Computed values

- HfPt2Ru2Sb4Ti3 (C2, no. 5): DFT (PBEsol) formation energy from the elements -0.75 eV per atom
- Hf2ZrRh (P4/mmm): HSE06 hybrid DFT (remark: doubtful: it includes the strain energy of another functional's geometry) formation energy from the elements -0.50 eV per atom